Simulation summary

Within r2SCAN meta-GGA, ZrTiMo$_{2}$C$_{4}$ [P$\bar{1}$, triclinic] is found to have an electronic density of states near the Fermi level (within about 0.4 eV) of 0.325 states/eV per atom.
Within HSE06 hybrid DFT, the (110) surface of InAlSe2 [P-1] (14.1 Å film) (remark: doubtful: it includes the strain energy of another functional's geometry) is found to have a surface formation energy of 0.30 J/m2.
Within r2SCAN meta-GGA, the (10$\bar{1}$1) face of CoAs$_{2}$O$_{6}$ [P$\bar{3}$1m, trigonal] (12.1 Å film) (remark: not the ground state) is found to have a net magnetization of 0.33 μB per atom.
Within HSE06 hybrid DFT, a neutral $\mathrm{Pd_{Bi}}$ center in Ca$_{2}$Pd$_{3}$Bi [R$\bar{3}$m, rhombohedral] (24-atom cell) is found to have an electronic density of states near the Fermi level (within about 0.4 eV) of 0.310 states/eV per atom.
The (010) face of Y$_{6}$CSe$_{3}$S$_{2}$ [C2/m, monoclinic] (11.6 Å film) was studied in SCAN+rVV10, where its work function equals 2.84 eV.
A neutral $\mathrm{V_{Zn}}$ center (site 1 of 3) in Sr$_{2}$Zn$_{4}$AlGe$_{3}$ [P$\bar{4}$m2, tetragonal] (30-atom cell) was studied in BEEF-vdW, where its electronic density of states near the Fermi level (within about 0.4 eV) equals 0.295 states/eV per atom.
A neutral $\mathrm{V_{Al}}$ center (site 2 of 3) in GaAl$_{3}$N$_{4}$ [Cc, monoclinic] (32-atom cell) was studied in r2SCAN meta-GGA, where its maximum local spin moment equals 0.623 μB.
MnCd$_{7}$As$_{16}$ [C2, monoclinic] (far pair) was studied in r2SCAN meta-GGA, where its total magnetization of the cell equals 10 μB, its maximum local spin moment equals 4.496 μB and its pair association energy (negative favors association) equals 0.011 eV.
Within r2SCAN meta-GGA, Ag$_{3}$SF$_{2}$ [Immm, orthorhombic] is found to have a unit-cell parameter a of 3.436 angstrom, a lattice constant b of 5.049 angstrom, a c-axis lattice parameter of 11.01 angstrom, a D$_{calc}$ of 6.846 g/cm³, a nearest-neighbor distance averaged over all atoms of 2.382 angstrom and a closest atom–atom distance of 2.316 angstrom.
Within HSEsol, Ba$_{2}$HfOS$_{3}$ [Immm, orthorhombic] is found to have a calculated E$_{g}$^dir of 2.508 eV.
Within DFT (PBEsol), a neutral $\mathrm{V_{Rh}}$ center in RhPt$_{2}$B [Pmmn, orthorhombic] (32-atom cell, from the pure elements) is found to have an E$_{form}$ of 1.23 eV.
A neutral $\mathrm{V_{Sn}}$ center in Zn$_{2}$SnSe$_{4}$ [I$\bar{4}$2m, tetragonal] (35-atom cell, from the pure elements) was studied in MACE-MPA-0 (machine-learned potential), where its E$_{form}$ equals 2.22 eV.
Within DFT-LDA, a $\mathrm{Si_{Al}}$ center in CuAlSTe [I2$_{1}$2$_{1}$2$_{1}$, orthorhombic] (1 in 8) is found to have a calculated largest E$_{g}$ near the Fermi energy of 0.220 eV and a calculated energy separation between the highest filled and lowest empty states of 0.000 eV.
A neutral $\mathrm{Ba_{i}}$ center in BaSrPd$_{2}$Ga$_{2}$ [P$\bar{3}$m1, trigonal] (24-atom cell, from the pure elements) was studied in r²SCAN+SOC (remark: doubtful: it includes the strain energy of another functional's geometry), where its E$_{form}$ equals 1.93 eV.
Ti$_{2}$CoCu [P4mm, tetragonal] was studied in DFT (PBEsol) (remark: without LO-TO splitting), where its top zone-centre optical mode equals 288 cm^-1.
Within WC, a neutral $\mathrm{Pd_{Cu}}$ center in Pd$_{5}$CuAs [P4/mmm, tetragonal] (28-atom cell, from the pure elements) (remark: doubtful: it includes the strain energy of another functional's geometry) is found to have an E$_{form}$ of 0.09 eV.
Within DFT (PBEsol), ZrRhCuSi$_{2}$ [I$\bar{4}$m2, tetragonal] is found to have a K$_{0}$ of 182 GPa.
Within r²SCAN+SOC, the (110) face of Y$_{3}$AgZn$_{2}$ [P4/mmm, tetragonal] (10.0 Å film) is found to have an electronic density of states near the Fermi level (within about 0.2 eV) of 0.881 states/eV per atom.
The (010) face of FrRbCu$_{2}$Te$_{2}$ [Cm, monoclinic] (6.5 Å film) was studied in r²SCAN+rVV10, where its electron affinity χ equals 2.17 eV.
Within r²SCAN+D3(BJ)-ATM, a $\mathrm{Sr_{K}}$ center in K$_{2}$TiO$_{3}$ (potassium metatitanate) [Cmcm, orthorhombic] (1 in 12) is found to have a total magnetization of the cell of 1 μB and a maximum local spin moment of 0.470 μB.
Within HSE06 hybrid DFT, Sn$_{4}$Hg$_{2}$Se$_{3}$Te$_{3}$ [Pm, monoclinic] is found to have a formation energy from the elements of -0.30 eV per atom.
Within DFT (PBEsol), TiV2Si6 [C222] is found to have a min. optical phonon freq. at Γ (imag. as negative) of 137.4 cm^-1.
Within vdW-DF-cx, a $\mathrm{Se_{S}}$ center in NbS (niobium monosulfide) [P$\bar{6}$m2, hexagonal] (12.5% Se) (remark: doubtful: the cells may differ in a second way, such as a distortion that only some of them made, so their differences needn't come from the stated change) is found to have an electronic density of states near the Fermi level (within about 0.4 eV) of 0.577 states/eV per atom.
Within N12, a neutral $\mathrm{V_{O}}$ center (site 3 of 3) in double perovskite NaLa$_{2}$IrO$_{6}$ (40-atom cell) (remark: doubtful: the moment doesn't fit the electron count, so bands are partly filled on this k-mesh) is found to have a total magnetization of the cell of 2.397 μB and a maximum local spin moment of 0.934 μB.